Simulation summary

ωB97M-V//r2SCAN+rVV10 gives the reaction O-Mn(C5H5)* + NH3 → O-Mn(NH2)* + CpH (co-reactant's ligand exchange; following O-H* + MnCp2 → O-Mn(C5H5)* + CpH; the grafted Mn is bonded to one O and one OH of the surface) on α-cristobalite SiO2(101) surface with a single-silanol density of 4.9 nm⁻² (in-plane supercell area 1.63 nm²) (remark: r2SCAN+rVV10 missed its lab check on barriers; the reference surface isn't in its lowest form) an energy barrier measured from the adsorbed state of 1.59 eV, a TS energy vs. separated reactants of 0.56 eV, a reverse activation barrier measured from the adsorbed final state of 0.63 eV and an overall activation energy, largest rise from any state to a later one, with desorption included of 1.62 eV. RPBE//r2SCAN+rVV10 gives the etch step (*Ge)(*GeH)2Ge(OCH3) + HCl(g) → (*Ge)(*GeH)GeCl(OCH3) + *GeH2 (HCl breaking the Ge-Ge chain bond) on (110)-oriented germanium in which every top surface atom carries one H atom (A_cell = 1.36 nm²) (remark: r2SCAN+rVV10 missed its lab check on barriers) an activation energy E_a with respect to the adsorbed reactant state of 1.86 eV, an E_TS (relative to separated reactants) of 1.89 eV and an E_a (reverse) of 0.57 eV.